The reaction C2H5* → H* + C2H4(g) (β-hydride elimination; the group's β H atom goes to a surface Ga atom that is two bonds from its site) at two neighbouring top atoms (Ga-C2H5 and Ga-H) on otherwise H-covered GaN(0001) (H on three top atoms in four, 1.05 nm² cell) was studied in r2SCAN+rVV10, where its H-Ga internuclear distance across the new bond in the optimized product structure equals 1.55 Å.

Within r2SCAN+rVV10, a substrate-free ZrO2 film 6 cation layers thick, cut parallel to the (001) plane of the antipolar Pbca crystal (indexing cell 10.1 × 5.3 × 5.1 Å, biaxial strain: +3%, adsorbates: none) (remark: not checked against measurements) is found to have an average surface M–O_2c bond length of 1.98 Å, an average Bader charge of 2-fold coordinated surface O of -1.24 e, an average surface M–O_3c bond length of 2.12 Å and an average Bader charge of 3-fold coordinated surface O of -1.31 e.